DFT results

(0001)-oriented C40 vanadium disilicide surface, slab thickness = 6.3 Å | DFT-r2SCAN | near-Fermi-level density of states (DOS, window half-width ≈ 0.2 eV): 0.343 states/eV per atom | spin polarization near the Fermi level: -15.80 % | maximum local spin moment: 1.322 μB
MnCo2 in P-3m1, (0001) surface, 11.9 Å film | DFT-PBEsol (remark: doubtful) | near-Fermi-level density of states (DOS, window half-width ≈ 0.2 eV): 1.631 states/eV per atom
HfTiGe2O8 in Immm, orthorhombic, neutral point defect Va_O (next to 2 Ge and 1 Ti), cell size N_atoms = 36 | DFT-PBEsol (remark: doubtful) | calculated widest band gap in the vicinity of the Fermi level: 0.465 eV
(11-20)-oriented In2GaAlP4 surface in P3m1, trigonal, slab thickness = 10.1 Å | DFT-PBE | specific surface energy: 0.5 J/m²